Calculated properties

Calculations on O interstitial near the interface of SiO2 on the (0001) and (000-1) faces of 4H-SiC, model 3 (1.0 Å into the amorphous SiO2 from interface 1, the Si face, (0001), of 4H-SiC against SiO2, bonded to 2 Si at charge 0, bonded to 2 Si at charge -2) with r2SCAN (remark: one site in one model; its rebonding leaves an atom further out short of a bond; the defect moves or rebonds away from this site; the same calculation in HSE06 missed its lab check) yield an effective correlation energy U (charge -1) of -1.04 eV.